DFT results

Formula, Space group, System, Theory, Remark, Result
gas-phase dissociative electron attachment e⁻ + PhPO3H2 → Ph + PO(OH)2⁻, -, parent molecule: phenylphosphonic acid, B2GP-PLYP-D3(BJ)//ωB97X-D3(BJ), not checked against measurements, thermochemical threshold energy at 0 K 2.05 eV
the 180° domain wall on (10-10) in wurtzite Al0.833Sc0.083Y0.083N, -, "the zigzag inversion boundary IDB*, one random arrangement of 216 sites", r²SCAN+rVV10, -, lattice constant a (of a single domain) 3.201 Å; lattice constant c (of a single domain) 5.046 Å
hexagonal Au5K, #191, r2SCAN structure, r²SCAN + SOC + Boltzmann transport with a constant mean free path, not checked against measurements, "transverse orbital magnetoresistance Δρ/ρ (averaged over three axes, with field times mean free path at 100 T nm) 1.9 %; transverse orbital magnetoresistance Δρ/ρ (averaged over three axes, with field times mean free path at 1000 T nm) 47 %; longitudinal orbital magnetoresistance Δρ/ρ (averaged over three axes, with field times mean free path at 100 T nm) 0.90 %; longitudinal orbital magnetoresistance Δρ/ρ (averaged over three axes, with field times mean free path at 1000 T nm) 19 %"
(101) surface of α-cristobalite SiO2 with 4.9 Q³ silanols/nm², -, "band of the Si-O stretch of OH bonded to Hf and Si (mixed with the motion of the slab's own bonds; one mode per cell) at the reacting site after the step O-HfCl3* + N2H4 → O-HfCl2(NHNH2)* + HCl (earlier: HfCl4 binds at O-H and loses Cl as HCl), 1.6 nm² cell", r²SCAN+rVV10, such values missed their lab check in r2SCAN+rVV10; the product may have lower forms, harmonic wavenumber 840 cm-1; harmonic wavenumber with D in place of H 851 cm-1
AlOF (amorphous), -, "reaction AlI3* → Al vacancy + AlI3(g) at a top Al atom (originally bonded to 4 F and 2 O), in a rebuilt form of the surface, 1.39 nm² cell", RPBE//r²SCAN+rVV10, not checked against measurements; a state may be metastable; one site of one small amorphous model, desorption energy of the etch product 0.45 eV
hydroxylated monoclinic ZrO2(-111) (bridging OH density 4.5 nm⁻²), -, "band of the O-H stretch of OH bonded to two Zr (the lower in wavenumber of 2 such; one mode per cell) at the reacting site after the step O-H* + HfCl4 → O-HfCl3* + HCl, 1.3 nm² cell", PBEsol, "not checked against measurements; the product may have lower forms; rough, from few k-points", "infrared intensity (per cell, summed over both in-plane directions) 170 km/mol"
amorphous InGaZnO_x (In/Ga/Zn molar ratio 1/2/1), -, "O atom (bonded to 3 Ga; 2.96 Å from the defect) at interstitial H (charge -1; as a hydroxyl; nearest metals Ga at 2.4 Å, In at 2.5 Å, Ga at 3.0 Å, In at 3.3 Å and Ga at 3.3 Å)", r2SCAN, "not checked against measurements; a learned potential made the glass; metals trap two of the electrons, and in HSE06 such forms are almost never as stable as charge +1; includes a lasting rearrangement of the glass; without the cell's charged background, about 0.2 eV higher per unit of positive charge; with the core hole its sign may differ", initial-state O 1s binding-energy shift (relative to its element's mean in the defect-free film) -0.20 eV; initial-state O 1s binding-energy shift (relative to the same atom without the defect) 0.02 eV
tetragonal Ta2Si (ditantalum silicide), #140, "antisite–interstitial pair (Ta_Si + Si_i), lowest such form found", PBEsol + dilute-defect thermodynamics with r²SCAN vibrations, not checked against measurements, log10 of the equilibrium concentration per lattice site at 400 °C (stoichiometric crystal) -49.4; log10 of the equilibrium concentration per lattice site at 400 °C (0.2 at.% excess Si) -54.3; log10 of the equilibrium concentration per lattice site at 400 °C (0.2 at.% excess Ta) -42.8
wurtzite aluminum nitride, -, Ba-for-Al substitution (Ba_Al), r2SCAN, this charge state isn't settled, Bader charge of the Ba atom (defect charge +3) 1.44 e
Si₂Ge≡Ge• centre near the SiO2/relaxed Si0.75Ge0.25(001) interface, -, 0.9 Å into the Si0.75Ge0.25 from interface 1, TASK, one site in one model; the same calculation in HSE06 failed its lab check on Si and SiC, effective correlation energy U (charge 0) 0.95 eV
gas-phase dissociative ionization e⁻ + W(NtBu)2(NMe2)2 → W(NtBu)2(NMe2) + NMe2⁺ + 2 e⁻, -, -, ωB97M-V//ωB97X-D3(BJ), "not checked against measurements; a ground state's spin is unsure; the ion is taken intact, though it has a lower isomer", thermochemical threshold energy at 0 K 12.44 eV
rock salt Ga0.75Sc0.25N with La on 2.08% of the cation sites, -, "stress-free, one quasi-random Ga35Sc12LaN48 cell", PBEsol, the same calculation in r2SCAN+rVV10 missed its lab check, energy relative to the wurtzite phase 453.8 meV per formula unit